Simulation summary

Ti₃SrBa₂O₉ (No. 65) (-2.25% uniaxial strain parallel to [001]) was studied in PBE, where its ΔE vs. the undeformed cell equals 5.366 meV atom⁻¹ and its uniaxial stress (tension positive) equals -5.988 GPa. Ni₇Co₂Fe₃ (No. 47) (-3% biaxial (001) strain at constant perpendicular cell length) was studied in EAM (force field), where its ΔE vs. the undeformed cell equals 23.16 meV atom⁻¹ and its mean in-plane normal stress in the tension-positive convention equals -11.94 GPa. Zn₃HgSe₂Te₂ (No. 25) (-0.5% (001) biaxial strain) was studied in r2SCAN, where its ΔE vs. the undeformed cell equals 0.301 meV atom⁻¹ and its mean in-plane normal stress in the tension-positive convention equals -0.319 GPa. Within PET-OMAD-S+D3(BJ) (machine-learned potential), Mg₆Cd₂S₅Se₃ (No. 156) (+1.5% (0001) biaxial strain) is found to have a ΔE vs. the undeformed cell of 2.908 meV atom⁻¹ and a mean in-plane normal stress in the tension-positive convention of 1.309 GPa. AlGa₂InSb₄ (No. 25) (-1.5% uniaxial deformation along [100], cell otherwise fixed) was studied in PBEsol, where its ΔE vs. the undeformed cell equals 1.965 meV atom⁻¹ and its uniaxial stress (tension positive) equals -1.419 GPa. Within PET-OMat-S (machine-learned potential), Ir₂Co (No. 164) (+3% (0001) biaxial strain) is found to have a ΔE vs. the undeformed cell of 43.06 meV atom⁻¹ and a mean in-plane normal stress in the tension-positive convention of 16.20 GPa. GeSiO₄ (No. 20) (+1% biaxial (010) strain at constant perpendicular cell length) was studied in LDA, where its ΔE vs. the undeformed cell equals 0.438 meV atom⁻¹ and its mean in-plane normal stress in the tension-positive convention equals 0.509 GPa. PbSnSeTe (P4/mmm) (+2.4% biaxial strain in the (001) plane) was studied in WC, where its ΔE vs. the undeformed cell equals 14.69 meV atom⁻¹ and its mean in-plane normal stress in the tension-positive convention equals 3.001 GPa. ZrMg₂O₄ (No. 74) (+3% uniaxial strain parallel to [010]) was studied in rigid-ion Morse (force field), where its ΔE vs. the undeformed cell equals 7.339 meV atom⁻¹ and its uniaxial stress (tension positive) equals 6.532 GPa. ZnHg₆SeTe₆ (No. 160) (+2% biaxial (0001) strain at constant perpendicular cell length) was studied in PET-OMAD-S (machine-learned potential), where its ΔE vs. the undeformed cell equals 7.603 meV atom⁻¹ and its mean in-plane normal stress in the tension-positive convention equals 1.758 GPa. A two-dimensional (2D) nanosheet of TiNI (titanium nitride iodide) (+2% uniaxial strain along the shortest lattice vector) was studied in MACE-MPA-0 (machine-learned potential), where its ΔE vs. the undeformed cell equals 2.769 meV atom⁻¹ and its uniaxial stress as force per unit width (positive for tension) equals 1.891 N/m. Ba2TiPbO6 (Amm2) (+1.5% biaxial strain in the (001) plane, other dimensions held) was studied in MACE-MPA-0 (machine-learned potential), where its ΔE vs. the undeformed cell equals 4.927 meV atom⁻¹ and its mean in-plane normal stress in the tension-positive convention equals 3.287 GPa.